Simulation summary

At the r2SCAN+rVV10 level, a 3-atom Ru cluster on bare GaAs(110) (lowest form found, including any reaction with the surface) (remark: an atom lies within the surface; it reacts with the surface, and a lower structure may well be missing) shows a minimum Ru-Ru interatomic distance in the cluster of 2.68 Å, a shortest distance to a surface As atom of 2.33 Å, a Q_Bader of the cluster of -0.70 e, a Hirshfeld-partitioned net spin moment on the supported cluster of 0.0 Bohr magnetons and a cluster adhesion energy referenced to the unrelaxed gas-phase cluster in its supported shape (positive means bound) of 11.58 eV.

At the HSE06-D3(BJ)//r2SCAN+rVV10 level, the reaction SiMe2(nOct)(NMe2) → SiMe2(nOct)* + NMe2* (SiMe2(nOct)(NMe2) = (dimethylamino)dimethyl(octyl)silane) on amorphous Al2O3 with 7.2 OH per nm² (2.22 nm² cell) (remark: not checked against measurements; one patch of a glass that a learned potential made; other bonds change too; the slab has a lower form) shows a reaction energy from the separated reactants to the adsorbed products of -0.85 eV.

At the scalar-relativistic CCSD(T) level, a neutral Cs atom interacting with a neutral Lu atom in vacuum (lowest electronic state found, relative to the separate atoms) (remark: not checked against measurements; less sure, as one determinant describes the pair poorly) shows a two-body interaction energy at 2.2 Å separation of 4.734 eV.

At the ωB97M(2)//PBE0-D3(BJ) level, the gas-phase reaction InH2(OiPr) → InH + iPrOH (remark: not checked against measurements) shows a single-step barrier height in enthalpy at 298 K of 185.0 kJ/mol.

According to ωB97M-V//ωB97X-D3(BJ), gaseous FeH(CO)4 (name: tetracarbonylhydridoiron) has a weight of Fe-centered 3d orbitals in the vertical-ionization hole orbital of 58 %, a weight of C-centered 2p orbitals in the vertical-ionization hole orbital of 18 %, a weight of O-centered 2p orbitals in the vertical-ionization hole orbital of 9 %, a weight of C-centered 2s orbitals in the vertical-ionization hole orbital of 8 %, a weight of the vertical-ionisation hole orbital outside the span of the occupied free-atom shells of 5 % and an rms radius of the hole orbital for vertical ionization of 1.4 Å.

According to B2GP-PLYP-D3(BJ)//ωB97X-D3(BJ), the gas-phase dissociative electron attachment e⁻ + MgCp(SH) → Mg(SH) + Cp⁻ (remark: not checked against measurements) has a reaction threshold energy from thermochemistry at 0 K of 1.74 eV.

According to PBE0-D3(BJ)//ωB97X-D3(BJ), the gas-phase ion-pair formation e⁻ + AlCl2(OMe) → AlCl2⁻ + OCH3⁺ (rearranged) + e⁻ (remark: not checked against measurements) has a reaction threshold energy from thermochemistry at 0 K of 9.67 eV.

According to HSE06-D3(BJ)//r2SCAN+rVV10, the reaction O-H* + Hf(NMe2)4 → O-Hf(NMe2)3* + HNMe2 (Hf(NMe2)4 = tetrakis(dimethylamido)hafnium) at a full inhibitor layer of butylamine (bound by BuNH2 + OH* → C4H10N* + H2O; 4.2 per nm²) on amorphous HfO2 with 6.7×10¹⁴ OH/cm² (1.19 nm² cell) (remark: not checked against measurements; a surface atom is drawn up, over an unknown barrier; an unconfirmed saddle; one patch of a glass that a learned potential made) has an E_TS relative to the separated reactants of 1.86 eV, an activation barrier from the adsorbed state of 2.64 eV and a ΔE_TS = E_TS(with inhibitor) − E_TS(without inhibitor), best site on each surface of 3.91 eV.

At the DD-r2SCAN level, iron incorporated on the silicon sublattice in low quartz (silica) (in its lowest form at each charge) (remark: not checked against measurements) shows a relaxation volume in charge state -1 with the Fermi level at the valence band maximum of 14.9 Å^3 and a relaxation volume ΔV_rel of the -1 charge state, Fermi energy at the conduction band edge of -5.8 Å^3.

According to rev-vdW-DF2, the reaction Ti(N(CH3)2)2(HCl)(NH)* → Ti(N(CH3)2)2(NH)* + HCl* on N/Ti-terminated TiN(100) (remark: this method missed its lab check; only an estimate, as no saddle converged; a reactant or product has no intact minimum; further bonds break past the saddle) has a transition-state energy relative to the adsorbed reactant of 0.23 eV.

At the r2SCAN meta-GGA level, an O atom (bonded to 3 Ga; 3.42 Å from the defect) at interstitial H (charge -1; as a hydroxyl; nearest metals Ga at 2.6 Å, Ga at 2.6 Å, Ga at 2.7 Å, Ga at 2.8 Å and Ga at 2.8 Å) in amorphous InGaO_x (In/Ga = 1/5) (remark: such values missed their lab check; a learned potential made the glass; metals trap two of the electrons, and in HSE06 such forms are almost never as stable as charge +1; includes a lasting rearrangement of the glass) shows a ¹⁷O quadrupolar coupling constant C_Q of 4.56 MHz and an EFG tensor asymmetry of 0.34.

According to optB88-vdW//rev-vdW-DF2, the reaction TiCpCl* → TiCl* + (Cp)* on Al-terminated γ-TiAl(110) (remark: this method puts whole depositions too far uphill) has an energy change of the surface reaction, each species adsorbed on its own of 1.40 eV.

According to DFT (PBEsol), polar orthorhombic Hf0.5Zr0.5O2 (space group 29) with cation-site Tb at 12.5% and compensating O vacancies on 3.12% of the O sublattice (stress-free, one quasi-random Hf14Zr14Tb4O62 cell, single domain, axis 1 the long one and 3 along the polarization as counted from fluorite) (remark: not checked against measurements) has an elastic constant C11 of 318 GPa, an elastic constant C22 of 364 GPa, an elastic constant C33 of 367 GPa, an elastic constant C23 of 130 GPa, an elastic constant C13 of 114 GPa and an elastic constant C12 of 141 GPa.

At the r2SCAN meta-GGA level, amorphous indium gallium oxide (2:1 In:Ga) with one O replaced by N (charge +1, as N bonded to an O, with O bonded to In at 2.10 Å, In at 2.17 Å, and N bonded to Ga at 1.99 Å, Ga at 2.02 Å, In at 2.30 Å) (remark: a learned potential made the glass) shows an O-N bond length of 1.468 Å, a highest harmonic LVM wavenumber of the defect in a rigid host of 870 1/cm, a q_Bader of that O of -0.86 e and a q_Bader of that N of -0.85 e.

At the r2SCAN meta-GGA level, an O vacancy (charge +1; the missing O was bonded to 2 Ga and 1 Zn; nearest metals Ga at 1.8 Å, Zn at 2.2 Å, Ga at 2.3 Å, Zn at 3.1 Å and Ga at 3.1 Å) in amorphous oxide with a metal composition of In:Ga:Zn = 1:3:6 (remark: not checked against measurements; a learned potential made the glass; it may ionize in a larger cell; this form is never the stable one in HSE06) shows a standard deviation of the full EPR spectrum due to In, Ga and H hyperfine splittings of 105.6 mT, an overall ESR hyperfine broadening from In, Ga and H nuclei (standard deviation σ, single dominant nucleus excluded) of 7.6 mT and a PR_spin (fraction of cell, ≈150 atoms) of 0.032.

According to PW6B95-D3(BJ)//ωB97X-D3(BJ), the gas-phase reaction SiCl(CH3)3 + cyclo[OSiH2OSiH2] → Si(CH3)3(OSiH2OSiH2Cl) (second reactant: a molecular model of a siloxane ring of two Si; surface modeled: silica) (remark: not checked against measurements) has an enthalpy of reaction at 298 K of -133.6 kJ/mol.

At the scalar-relativistic r2SCAN level, a neutral Ge atom interacting with a neutral Sn atom in vacuum (lowest electronic state found, spin-unrestricted) shows a net number of unpaired electrons at 0.9 Å of 0.00, a net number of unpaired electrons at 1 Å of 0.00, a net number of unpaired electrons at 1.1 Å of 0.00, a net number of unpaired electrons at 1.2 Å of 0.00, a net number of unpaired electrons at 1.3 Å of 0.00 and a net number of unpaired electrons at 1.4 Å of 0.00.

At the DFT (PBEsol) level, the band of the antisymmetric Mo-O stretch of O bonded to three Mo (the higher in wavenumber of 2 such; 8 modes per cell) on Mo(110), with half a layer of O in threefold hollows (2×1) (1.1 nm² cell) (remark: not checked against measurements) shows an I_IR per cell (E ⊥ surface) of 0.7 km/mol.

According to r2SCAN meta-GGA, a Ga atom (neighbours O at 1.80, 1.84 and 1.84 Å; nearest metal Ga at 3.01 Å; 1.86 Å from the defect) with the most spin in its sphere at an O vacancy (charge +1; the missing O was bonded to 1 In and 2 Ga; nearest metals Ga at 1.8 Å, Ga at 1.9 Å, In at 2.7 Å, Zn at 3.4 Å and In at 3.5 Å) in amorphous In-Ga-Zn oxide (In:Ga:Zn = 1:3:2) (remark: not checked against measurements; a learned potential made the glass; this method's Ga and In couplings were 30 to 70% too small in two measured radicals; the isotropic part lacks core polarization; this form is never the stable one in HSE06) has an a_iso for ⁶⁹Ga of 822 MHz, a ⁶⁹Ga principal hyperfine coupling (smallest in magnitude) of 770 MHz, a ⁶⁹Ga HFC tensor principal value of intermediate magnitude of 772 MHz and a principal value of A(⁶⁹Ga) with the largest magnitude of 925 MHz.

At the transition-state theory on optB88-vdW//r2SCAN+rVV10 level, the reaction RuO4 → RuO3* + O* at a full inhibitor layer of 3-hexyne (bound by hexyne → C6H9* + ½ H2; 3.2 per nm²), less one molecule per cell, on clean Ru(0001) (1.57 nm² cell, gas at 10 Pa) (remark: not checked against measurements; from a constrained structure, not a true saddle; other bonds change too; with estimated vibrations) shows a common logarithm of the rate coefficient for the reverse process (per second) at 250 °C of -2.0.

According to r2SCAN meta-GGA, an O vacancy with added H near the interface of amorphous Al2O3 on β-Ga2O3(-201) (1.1 Å into the amorphous Al2O3 from interface 1) (remark: one site in one model; the passivant doesn't stay bonded at the defect; this method missed its lab check) has an O-H bond distance, charge state +3 of 1.008 Å, an ω_e of the O-H stretch, charge state +3 of 2909 1/cm, an O-H stretch wavenumber with anharmonic correction, charge +3 of 2444 1/cm, a harmonic O-D stretching-mode wavenumber in the +3 charge state of 2118 1/cm and an anharmonic O-D LVM wavenumber, q = +3 of 1883 1/cm.

According to optB88-vdW//rev-vdW-DF2, CH3C(CH2)NCCHN/CoSi(100) with mixed Co/Si termination (remark: the same calculation in rev-vdW-DF2 missed its lab check) has a formation energy (gas-phase references: CH4, NH3, H2) of 5.62 eV.

According to r2SCAN+rVV10, an InP(110) slab with 6.1 HF per nm² adsorbed on its originally bare surface (1.47 nm² cell) (remark: from a provisional projection) has a mean H-P ICOHP for added hydrogen bonded to 1 P of -6.59 eV and an avg. H-P bond order from ICOBI, added H on 1 P of 0.95.

At the rev-vdW-DF2 on r2SCAN+rVV10 geometries level, isolated Cu atom on suspended pristine graphene (remark: not checked against measurements) shows an E_b for penetration through the sheet, from the landing site of 8.30 eV.

According to scalar-relativistic r2SCAN, a neutral Be atom interacting with a neutral Al atom in vacuum (lowest electronic state found, spin-unrestricted) has a net number of unpaired electrons at 0.6 Å of 3, a net number of unpaired electrons at 0.7 Å of 3, a net number of unpaired electrons at 0.8 Å of 3, a net number of unpaired electrons at 0.9 Å of 3, a net number of unpaired electrons at 1 Å of 3 and a net number of unpaired electrons at 1.1 Å of 3.

According to ωB97M-V//ωB97X-D3(BJ), the gas-phase dissociative electron attachment e⁻ + InCpMe → InCp⁻ (rearranged) + CH3 (remark: not checked against measurements) has a reaction threshold energy from thermochemistry at 0 K of 0.46 eV.

At the HSE06-D3(BJ)//r2SCAN+rVV10 with a CCSD(T) cluster correction level, the etch step (*Si)3Si• + CH2F2(g) → (*Si)3SiF + CH2F(g) (the dangling bond taking F from CH2F2) on Si(111), with one H on each top Si atom (1.15 nm² cell) (remark: not checked against measurements) shows an E_ads of the reactant (negative if bound) of -0.15 eV, a reaction energy from separated reactants to separated products of -0.60 eV, an adsorbed product complex energy with respect to the isolated reactants of -0.75 eV and a desorption energy E_des of the volatile product of 0.14 eV.

According to ωB97M-V/SMD//B3LYP-D4, Si–O bond cleavage in Si(OSiH3)2F-OSiH3 (a cluster model of SiO2) by HF together with H3O⁺ in aqueous solution (3 further explicit waters, etchant at 1 mol/L, its parts already together, associative path) (remark: this method missed its lab check) has an electronic part (gas phase) of the Gibbs activation barrier at 25 °C of 8.9 kJ/mol, a continuum solvation correction ΔΔG_solv to the free-energy barrier at 25 °C of -27.4 kJ/mol, a ZPE correction to the activation free energy at 25 °C of 17.3 kJ/mol, a thermal correction to ΔH‡ at 25 °C (ZPE not included) of -3.4 kJ/mol and a −TΔS‡ at 25 °C of 67.9 kJ/mol.

At the r2SCAN+rVV10 level, freestanding 1T-PtSe2 monolayer with one Al adatom (remark: the same atoms are lower as another defect; such values missed their lab check) shows a (2+/+) defect level above the top of the valence band of -0.54 eV, a (2+/+) defect level below the bottom of the conduction band of 2.11 eV and a (+2/+1) transition level referenced to vacuum of -6.49 eV.

At the r2SCAN+rVV10 level, NMe2Pr adsorbed on bare Cu(111) (coverage 1.14 per nm², intact) shows a Q_Bader(adsorbate), net of 0.02 e and a Φ(with adsorbate) − Φ(without adsorbate) of -1.34 eV.

According to HSE06 on r2SCAN+rVV10 geometries, AlN in the NaCl (B1) structure containing 29.2% scandium on the metal sites (stress-free, one quasi-random Al34Sc14N48 cell) (remark: this method missed its lab check) has a calculated band gap (counting any defect levels) of 2.70 eV.

At the DFT-LDA level, tetragonal (P42/nmc) Hf0.5Zr0.5O2 with Sc on 12.5% of the cation sites and compensating vacancies on 3.12% of the O sites (clamped to the polar phase's (111) plane at -2% biaxial strain, in its own lowest orientation, one quasi-random Hf14Zr14Sc4O62 cell) (remark: the same calculation in r2SCAN+rVV10 missed its lab check) shows a mean strain-clamped static permittivity, electronic plus ionic of 31.2, an out-of-plane static permittivity at fixed strain, fourfold axis about 55° from the film normal of 36.4, a lowest principal clamped static permittivity ε^S of 23.2, an intermediate principal static dielectric constant (strain-clamped) of 28.8 and a largest eigenvalue of the static dielectric tensor at fixed strain of 41.5.